Simulation summary

| Crystal | Symmetry | Case | Functional | Remark | Result |
|---|---|---|---|---|---|
| RbMg<sub>4</sub>As<sub>3</sub> | P4/mmm, tetragonal | - | r²SCAN+D4 | doubtful: it includes the strain energy of another functional's geometry | formation energy -0.8 eV per atom |
| Zr<sub>2</sub>Si<sub>2</sub>TeSe | P4mm, tetragonal | under biaxial strain of -1% in the (110) plane | DFT (r2SCAN) | - | lowest optical phonon at the zone centre (negative if imaginary) 85.42 cm⁻¹ |
| PtCuZn | I4mm | - | SCAN | - | density of states within about 0.2 eV of the Fermi level 0.234 states/eV per atom; mean Fermi velocity 9.326 10⁵ m/s |
| Zr<sub>3</sub>TiO<sub>8</sub> | P-43m, cubic | under biaxial strain of -1.6% in the (001) plane | HSEsol | - | calculated smallest direct gap 5.135 eV |
| Sc<sub>2</sub>InAl<sub>3</sub>N<sub>6</sub> | P-3m1, trigonal | under biaxial strain of +0.8% in the (0001) plane | GAM | - | volume 10 Å³ per atom |
| SrIrAs | P6<sub>3</sub>/mmc, hexagonal | - | PET-OMat-S (machine-learned potential) | - | shear modulus (Hill average) 26.35 GPa; Young's modulus (Hill average) 71.19 GPa; elastic constant C11 154.0 GPa; elastic constant C12 112.5 GPa; elastic constant C13 40.65 GPa; elastic constant C33 88.26 GPa |
| Cs<sub>4</sub>SSe | R-3m, rhombohedral | - | DFT (LDA) | doubtful | hole mass (harmonic mean over directions) 2.049 m_e |
| Rb2AuCuSe2 | C2/m | - | SOGGA11 | - | lowest optical phonon at the zone centre (negative if imaginary) 28.68 cm⁻¹ |
| AsSBr | P21/m | - | PBEsol+D3(BJ) | - | formation energy -0.5 eV per atom |
| hexagonal ZrO | - | - | DFT (PBEsol) | - | density of states within about 0.4 eV of the Fermi level 0.109 states/eV per atom |
| SrZrAg<sub>2</sub> | P4/mmm, tetragonal | - | DFT (PBEsol) | - | formation energy -0.1 eV per atom |
| GaAlB<sub>2</sub>P<sub>4</sub> | Pm, monoclinic | under biaxial strain of -1.6% in the (100) plane | DFT (LDA) | - | volume 15 Å³ per atom |